First-principles data

* rhombohedral Zr$_{3}$Pd$_{4}$ (R$\bar{3}$), r2SCAN-relaxed structure: PBEsol resistivity–mean free path product for transport along a, constant-λ approximation 27.2 ×10⁻¹⁶ Ω m², product of bulk resistivity and electron mean free path for current along c, with constant mean free path 15.0 ×10⁻¹⁶ Ω m², ρ×λ figure of merit (constant mean free path, from the isotropic average of the conductivity tensor) 21.4 ×10⁻¹⁶ Ω m²